Simulation summary

## tetragonal chromium monoboride
r²SCAN results
largest spin moment within a sphere: 0.45 μB

## SrZnFe(PO4)2 [P-1]
r2SCAN+U results
largest spin moment within a sphere: 3.42 μB

## LaCo8P5 [Pmmn]
r²SCAN results
largest spin moment within a sphere: 1.34 μB
best other order less best altermagnet: -7.7 meV per magnetic atom

## tetragonal As3Ca2MnPd4 [P-4m2, #115]
r²SCAN results
largest spin moment within a sphere: 4.16 μB

## triclinic F19MgO5V6 [P1, #1]
r2SCAN+U+rVV10 results
largest spin moment within a sphere: 0.78 μB

## orthorhombic CCoTi3 [Cmcm, #63]
r²SCAN results
largest spin moment within a sphere: 0.87 μB

## orthorhombic Co5Ir6Rh [Immm, #71]
r²SCAN results
largest spin moment within a sphere: 2.14 μB

## Y6MnBr10 [P-1]
r2SCAN+rVV10 results
largest spin moment within a sphere: 2.64 μB

## orthorhombic Mn2Na4O5 [Fddd, #70]
r2SCAN+U results
largest spin moment within a sphere: 3.24 μB
best other order less best altermagnet: -0.1 meV per magnetic atom

## trigonal Ga4O9V2 [P-3c1, #165]
r2SCAN+U results
largest spin moment within a sphere: 1.53 μB
best other order less best altermagnet: -5.0 meV per magnetic atom

## HfGeMoO6 [P42nm]
r2SCAN+U results
largest spin moment within a sphere: 1.12 μB
best other order less best altermagnet: -9.0 meV per magnetic atom

## Ti2TaPd9 [P4/mmm]
r²SCAN results
largest spin moment within a sphere: 0.54 μB

## monoclinic Ca2MnO6Zr [P2_1/c, #14]
r2SCAN+U results
largest spin moment within a sphere: 2.60 μB
mean spin splitting in the top 1 eV of filled states: 0.022 eV
mean spin splitting in the bottom 1 eV of empty states: 0.017 eV
best other order less best altermagnet: 0.1 meV per magnetic atom

## triclinic Br8Fe2Li [P-1, #2]
r2SCAN+U+rVV10 results
largest spin moment within a sphere: 3.83 μB

## cubic Ba2CuO6Ta [Fm-3m, #225]
r²SCAN results
largest spin moment within a sphere: 0.98 μB

## Ti3Te [Pm-3m]
r²SCAN results
largest spin moment within a sphere: 0.46 μB